DFT results

C at the Σ7 (321)[-111] symmetric tilt grain boundary in bcc Mo, interstitial, 5.38 solute atoms per nm² by r2SCAN meta-GGA (remark: the solute changed the boundary's structure) -> d_min(C-Mo) 2.16 angstrom, Q_Bader of solute C -1.39 e, solute-induced expansion normal to the boundary (relative to the clean boundary) 0.09 angstrom